Q: What does PET-MAD-S 1.6 (machine-learned potential) give for Ca substituting for Mg in SrMgTiPt2 [I-4m2] (1 in 5)?
A: The substitution energy E_sub is 0.8 eV.

Q: What does r²SCAN give for Zn substituting for Ni (site 3 of 4) in CaY3Ni8 [Cm] (1 in 24)?
A: The substitution energy E_sub is -0.1 eV.

Q: What does MACE-MPA-0 (machine-learned potential) give for As substituting for P in AgZrPO5 [C2/c] (1 in 4)?
A: The substitution energy E_sub is 3.9 eV.

Task: estimate the PBEsol result for N on the O site (N_O) (site 1 of 2) in Ni2CoNaO6 [C2/m, monoclinic] (substituted fraction x = 1/30).
Answer: substitution energy E_sub 3.1 eV